First-principles data

GeSi2N4 (Cc), uniaxial strain ε = +0.5% along [010]
functional: GFN1-xTB (tight binding)
electron band mass: 0.69 m_0

ordered HfSn0.5Ge0.5O4 (C2/m)
functional: LDA
electron band mass: 0.37 m_0

InLiO2 (P4/nmm)
functional: PBE+D3(BJ)
electron band mass: 0.43 m_0

Al2GaYN4 (P-42m), +1.8% shear deformation between [110] and [001]
functional: RPBE
electron band mass: 0.24 m_0

BiBr3 (P6_322), -1.5% biaxial strain parallel to (0001)
functional: GLLB-SC
remark: doubtful: the result may have an error that comes from the set-up or the analysis
electron band mass: 0.64 m_0

ordered Mg1.5Cd0.5Sn0.5Si0.5O4 (R3m)
functional: r2SCAN+D3(BJ)-ATM
electron band mass: 0.33 m_0

LaBN2 (P-1), +3% biaxial strain in the (010) plane
functional: PBEsol
electron band mass: 1.27 m_0

ordered ZrS1.25Se0.75, ultrathin sheet, +3.2% in-plane biaxial strain
functional: RPBE
remark: doubtful
electron band mass: 0.53 m_0

Pb2ZrTiO6 (P4/mmm)
functional: r2SCAN
remark: doubtful
electron band mass: 0.82 m_0

ordered In0.25Ga0.75Se0.5S0.5 (P3m1)
functional: r2SCAN+D4
electron band mass: 0.17 m_0

ordered Ga0.5Al0.5BN2 (Cm), -1.2% biaxial strain parallel to (001)
functional: PBEsol
remark: doubtful
electron band mass: 0.68 m_0

GaBiO3 (R3c), -0.75% biaxial strain parallel to (0001)
functional: PBEsol
electron band mass: 0.59 m_0

CaAl2HfO6 (Imm2)
functional: PW91
electron band mass: 1.15 m_0

SiO2 (P1), -1% biaxial strain parallel to (001)
functional: LDA
electron band mass: 3.76 m_0
expt.: SiO2 (amorphous): electron mass = 0.5 m_e (film, tunnelling effective mass, thermally grown thin oxide, Fowler-Nordheim tunnelling)

Al5In2AsSb4P2 (Cm), uniaxial strain ε = -1% along [100]
functional: PBEsol
electron band mass: 0.11 m_0

ordered Sc0.5Al0.5N (Cm), -1% biaxial strain parallel to (010)
functional: r2SCAN
electron band mass: 1.19 m_0